Q: What does HSE06 on r²SCAN geometries give for diamond (Fd-3m) with Si_C defects at a concentration of 2.8×10²¹ cm⁻³ (site fraction 1.56%) (periodic array of neutral dopants, at the undoped r2SCAN lattice, no spin-orbit coupling) (remark: not checked against measurements)?
A: The doping-induced valence band edge shift (aligned at the host cores) is 0.123 eV, the spectral weight retained by the valence band edge is 94 %, the fraction of the valence band edge state on silicon is 3.3 %, the dopant-induced CB edge shift (host-core reference) is -0.058 eV, the remaining spectral weight at the bottom of the conduction band is 97 % and the Si share of the CB edge is 4.4 %.

Q: What does HSE06 on r²SCAN geometries give for Zn2SnO4 (P4122) with Zr at 1.5×10²¹ cm⁻³ on 6.25% of Zn sites (periodic array of neutral dopants, site beside 6 O, at the undoped r2SCAN lattice, site symmetry 2, no spin-orbit coupling) (remark: not checked against measurements; another form is close in energy, and other methods may prefer it)?
A: The doping-induced valence band edge shift (aligned at the host cores) is -0.102 eV, the spectral weight retained by the valence band edge is 84 %, the fraction of the valence band edge state on zirconium is 0.2 %, the dopant-induced CB edge shift (host-core reference) is -0.308 eV, the remaining spectral weight at the bottom of the conduction band is 97 % and the Zr share of the CB edge is 1.0 %.

Task: estimate the TASK on r²SCAN geometries result for CdTe (F-43m) at a substitutional Li doping level of 9.0×10²⁰ cm⁻³ (Cd-site dopant fraction x = 6.25%) (periodic array of neutral dopants, at the undoped r2SCAN+rVV10 lattice, no spin-orbit coupling) (remark: not checked against measurements).
Answer: doping-induced valence band edge shift (aligned at the host cores) 0.041 eV, spectral weight retained by the valence band edge 98 %, fraction of the valence band edge state on lithium 0.3 %, dopant-induced CB edge shift (host-core reference) 0.193 eV, remaining spectral weight at the bottom of the conduction band 95 % and Li share of the CB edge 0.4 %

Task: estimate the HSE06 on r²SCAN geometries result for BP (F-43m) with a substitutional oxygen concentration of 2.7×10²¹ cm⁻³ (6.25% of the phosphorus sublattice) (periodic array of neutral dopants, at the undoped r2SCAN lattice, site symmetry 3m, no spin-orbit coupling) (remark: not checked against measurements).
Answer: doping-induced valence band edge shift (aligned at the host cores) -0.239 eV, spectral weight retained by the valence band edge 74 %, fraction of the valence band edge state on oxygen 3.1 %, VBM spin splitting (minority − majority) 0.087 eV, dopant-induced CB edge shift (host-core reference) 0.058 eV and remaining spectral weight at the bottom of the conduction band 58 %

Q: What does HSE06 on r²SCAN geometries give for Fd-3m Ge_(1−x)Zn_x with x = 1.56% (6.8×10²⁰ substitutional Zn atoms per cm³) (periodic array of neutral dopants, at the undoped r2SCAN lattice, no spin-orbit coupling, conduction band edge taken at L) (remark: not checked against measurements)?
A: The doping-induced valence band edge shift (aligned at the host cores) is 0.244 eV, the spectral weight retained by the valence band edge is 90 %, the fraction of the valence band edge state on zinc is 3.6 %, the dopant-induced CB edge shift (host-core reference) is 0.083 eV, the remaining spectral weight at the bottom of the conduction band is 95 % and the Zn share of the CB edge is 0.5 %.

Task: estimate the LAK on r²SCAN geometries result for fluorine-doped rutile GeO2 (P42/mnm), 1.04% O-site substitution, 7.5×10²⁰ cm⁻³ (periodic array of neutral dopants, at the undoped r2SCAN lattice, no spin-orbit coupling) (remark: not checked against measurements).
Answer: doping-induced valence band edge shift (aligned at the host cores) -0.026 eV, spectral weight retained by the valence band edge 98 %, fraction of the valence band edge state on fluorine 0.1 %, dopant-induced CB edge shift (host-core reference) -0.070 eV, remaining spectral weight at the bottom of the conduction band 99 % and F share of the CB edge 0.3 %

Q: What does r²SCAN give for 4H-SiC (P63mc) at a substitutional Mg doping level of 7.6×10²⁰/cm³ (1.56% of C lattice sites) (periodic array of neutral dopants, site beside 4 Si (hexagonal), at the undoped r2SCAN lattice, site symmetry m, no spin-orbit coupling) (remark: not checked against measurements; another form is close in energy, and other methods may prefer it)?
A: The doping-induced valence band edge shift (aligned at the host cores) is -0.087 eV, the spectral weight retained by the valence band edge is 89 %, the fraction of the valence band edge state on magnesium is 0.2 %, the VBM spin splitting (minority − majority) is 0.017 eV, the dopant-induced CB edge shift (host-core reference) is 0.094 eV and the remaining spectral weight at the bottom of the conduction band is 84 %.

Q: What does HSE06 on r²SCAN geometries give for Fd-3m Si_(1−x)O_x with x = 1.56% (7.7×10²⁰ substitutional O atoms per cm³) (periodic array of neutral dopants, at the undoped r2SCAN lattice, site symmetry mm2, no spin-orbit coupling) (remark: not checked against measurements)?
A: The doping-induced valence band edge shift (aligned at the host cores) is -0.078 eV, the spectral weight retained by the valence band edge is 83 %, the fraction of the valence band edge state on oxygen is 1.1 %, the dopant-induced CB edge shift (host-core reference) is 0.026 eV, the remaining spectral weight at the bottom of the conduction band is 86 % and the O share of the CB edge is 1.0 %.

Task: estimate the TASK on r²SCAN geometries result for cubic BN (F-43m) with Si on 1.56% of the N sites (1.3×10²¹ cm⁻³) (periodic array of neutral dopants, at the undoped r2SCAN lattice, site symmetry 3m, no spin-orbit coupling) (remark: not checked against measurements; another form is close in energy, and other methods may prefer it).
Answer: doping-induced valence band edge shift (aligned at the host cores) -0.178 eV, spectral weight retained by the valence band edge 82 %, fraction of the valence band edge state on silicon 1.1 %, VBM spin splitting (minority − majority) 0.028 eV, dopant-induced CB edge shift (host-core reference) -0.006 eV and remaining spectral weight at the bottom of the conduction band 98 %

Task: estimate the TASK on r²SCAN+rVV10 geometries result for Cl-doped 2H-MoSe2 (P63/mmc) with 1.56% of Se sites substituted (5.0×10²⁰ cm⁻³) (bulk layered crystal, periodic array of neutral dopants, at the undoped r2SCAN+rVV10 lattice, site symmetry 3m, no spin-orbit coupling) (remark: not checked against measurements; another form is close in energy, and other methods may prefer it; its carriers are neither clearly free nor bound).
Answer: doping-induced valence band edge shift (aligned at the host cores) -0.017 eV, spectral weight retained by the valence band edge 99 %, fraction of the valence band edge state on chlorine 0.2 % and VBM spin splitting (minority − majority) 0.029 eV

Q: What does LAK on r²SCAN+rVV10 geometries give for Tc-doped 2H-MoTe2 (P63/mmc) with 4.17% of Mo sites substituted (5.4×10²⁰ cm⁻³) (bulk layered crystal, periodic array of neutral dopants, at the undoped r2SCAN+rVV10 lattice, site symmetry mm2, no spin-orbit coupling) (remark: not checked against measurements; another form is close in energy, and other methods may prefer it)?
A: The doping-induced valence band edge shift (aligned at the host cores) is -0.029 eV, the spectral weight retained by the valence band edge is 92 %, the fraction of the valence band edge state on technetium is 4.9 %, the VBM spin splitting (minority − majority) is 0.055 eV, the dopant-induced CB edge shift (host-core reference) is -0.027 eV and the remaining spectral weight at the bottom of the conduction band is 83 %.